Computed values

Q: What does ωB97M-V//r2SCAN+rVV10 give for the reaction Ge2H6(g) + H* → GeH3* + GeH4(g) (exchange with a surface group; the molecule's Ge atom gives one of its own H atoms to the leaving group, and takes the surface's) at a surface Si atom on H-terminated Si(001)-(2×1) (surface supercell of 2.36 nm²) (remark: not checked against measurements)?
A: The adsorption energy before reaction (negative if bound) is -0.49 eV, the reaction energy (from the separated reactants to the separated products) is -0.16 eV, the reaction energy (from the separated reactants to the adsorbed products, before desorption) is -0.37 eV and the desorption energy of the gaseous product is 0.21 eV.

Q: What does RPBE//r2SCAN+rVV10 give for the reaction O-AlMe(OiPr)* + H → O-AlMe(OCMe2)* + H2 (hydrogen abstraction by a radical; following O-H* + AlMe2(OiPr) → O-AlMe(OiPr)* + CH4; the grafted Al is bonded to one O and one OH of the surface) on hydroxylated α-cristobalite SiO₂(101) with 4.9 single silanols per nm² (surface supercell of 1.63 nm²) (remark: not checked against measurements)?
A: The adsorption energy before reaction (negative if bound) is 0.10 eV, the reaction energy (from the separated reactants to the separated products) is -0.57 eV, the reaction energy (from the separated reactants to the adsorbed products, before desorption) is -0.55 eV and the desorption energy of the gaseous product is -0.02 eV.